DFT results

compound  space group  system  functional  remark  result
mercury zinc telluride Hg<sub>2</sub>ZnTe<sub>3</sub>  I-4m2  substitutional antimony on the tellurium site (Sb<sub>Te</sub>) (next to 4 Hg), 1 of 15 replaced  r²SCAN  -  energy of substitution 1.07 eV
molybdenum vanadium platinum selenide MoVPt<sub>2</sub>Se<sub>8</sub>  P2  -  MS2  doubtful  magnetic moment 0.07 μ_B/atom